DFT results

At the AM05 level, Ni2Pt4Si3 (space group Amm2) (remark: doubtful: the cell and its end members may not have kept one structure) shows an energy of mixing ΔE_mix (reference states: Pt2Si and Ni2Si, both in space group P-62m) of 56.23 meV/atom.
According to MACE-MPA-0 (machine-learned potential), NiPtSi (space group P-62m) (remark: doubtful: the cell and its end members may not have kept one structure) has an energy of mixing ΔE_mix (reference states: Pt2Si and Ni2Si, both in space group P-62m) of 28.51 meV/atom.